Computed values

When Hf3ScC2O2 (P3m1, No. 156) is calculated with r2SCAN, the N(E) within ~0.2 eV of E_F is 0.278 states/eV per atom. We ran PBEsol on orthorhombic BaSi2 (Pnma, No. 62) (under biaxial strain of -1.5% in the (010) plane) and found that its m_h* (harmonic average over directions) is 0.444 mₑ, its E_strain is 2.695 meV atom⁻¹ and its average in-plane stress (tensile positive) is -1.050 GPa. When SnPb2S3 (Pmmn, No. 59) is calculated with evGW0@r2SCAN, the calculated band gap is 1.18 eV. When AlIn3GaN5 (R3m, No. 160) (ε_[11-20] = -2.25%, uniaxial) is calculated with r2SCAN+D4, the calculated direct band gap is 0.362 eV.